Calculated properties

## NbSSe [R3m]
rev-vdW-DF2 results
volume: 20.9 Å³ per atom